MoSi$_{2}$(110) surface step SiH$_{2}$Br(a) → SiH$_{2}$(a) + Br(a) (tetragonal phase, Mo/Si-terminated) | optB88-vdW//rev-vdW-DF2 (remark: the same calculation in rev-vdW-DF2 missed its lab check) | activation barrier from the adsorbed reactant 0.12 eV
the reaction Al(CH3)Cl* → Al(CH3)* + Cl* on Al/Co-terminated CoAl(110) | r²SCAN+rVV10//rev-vdW-DF2 (remark: the same calculation in rev-vdW-DF2 missed its lab check; the slab's lower magnetic state isn't used) | activation barrier from the adsorbed reactant 0.10 eV
reaction Al(CH3CH(CH2)CH3)2(hfac)* → Al(CH3CH(CH2)CH3)(hfac)* + CH3CH(CH2)CH3* on Al-terminated θ-CuAl2(001), hfac: hexafluoroacetylacetonate | optB88-vdW//rev-vdW-DF2 (remark: the same calculation in rev-vdW-DF2 missed its lab check; further bonds break past the saddle) | activation barrier from the adsorbed reactant 0.55 eV | energy of the transition state relative to the gas-phase reactant -2.44 eV
elementary step *COH → *CO + *H on the Ni/Si-terminated (010) facet of NiSi in the cell setting with b < a < c | r²SCAN+rVV10//rev-vdW-DF2 (remark: the same calculation in rev-vdW-DF2 missed its lab check) | activation barrier from the adsorbed reactant 0.48 eV
reaction SiN(C(CH3)(NCH(CH3)2))(CH(CH3)2)* → iPr-amd* + Si* on Si-terminated CoSi2(111), iPr-amd: N,N'-diisopropylacetamidinate | rev-vdW-DF2 (remark: this method missed its lab check; a much lower path may exist) | activation barrier from the adsorbed reactant 1.51 eV
the reaction SiI2OCH3* → CH3O* + SiI2* on Si-terminated NbSi2(10-12) | RPBE//rev-vdW-DF2 | activation barrier from the adsorbed reactant 0.11 eV
AlH(CH$_{2}$CHCH$_{2}$)* dissociation into AlH* and CH$_{2}$CHCH$_{2}$* on the Al/Ni-terminated NiAl(110) surface | rev-vdW-DF2 (remark: this method missed its lab check) | activation barrier from the adsorbed reactant 0.66 eV
reaction Mo((CH3)3CN)2(N(CH3)2)2* → Mo((CH3)3CN)2(CH3NCH2)(N(CH3)2)* + H* on Mo(110) | r²SCAN+rVV10//rev-vdW-DF2 (remark: the same calculation in rev-vdW-DF2 missed its lab check) | activation barrier from the adsorbed reactant 0.45 eV | energy of the transition state relative to the gas-phase reactant -4.83 eV
reaction Rh(C2H4)(Cp)* → Rh(C2H4)* + (Cp)* on Al/Rh-terminated RhAl(110) | optB88-vdW//rev-vdW-DF2 (remark: the same calculation in rev-vdW-DF2 missed its lab check) | activation barrier from the adsorbed reactant 0.30 eV
the reaction AlH(hfac)* → Al(hfac)* + H* on Ir(111), hfac: hexafluoroacetylacetonate | RPBE//rev-vdW-DF2 (remark: a bond is so stretched that an adsorbate may be little more than its pieces; the barrier may be far too high, as the path may not begin at the reactant's lowest pose) | activation barrier from the adsorbed reactant 0.73 eV
C$_{2}$H$_{5}$(ads) → CH$_{3}$CH(ads) + H(ads) on Al-terminated Al$_{3}$Ti(110) | r²SCAN+rVV10//rev-vdW-DF2 (remark: the same calculation in rev-vdW-DF2 missed its lab check) | activation barrier from the adsorbed reactant 1.01 eV
CCHCHCHCHC* → CCHCHCCHC* + H* on Ru(10$\bar{1}$1) | r²SCAN+rVV10//rev-vdW-DF2 (remark: the same calculation in rev-vdW-DF2 missed its lab check) | activation barrier from the adsorbed reactant 0.26 eV